Simulation summary

| Formula | Space group | Case | Functional | Change of the cell's net moment with one H atom added [μB] |
|---|---|---|---|---|
| YTa₃N₆ | P2₁/m, monoclinic | Hᵢ | r2SCAN | 0.00 |
| CaAgIn₄ | Cmcm, orthorhombic | Hᵢ | revTPSS | 0.00 |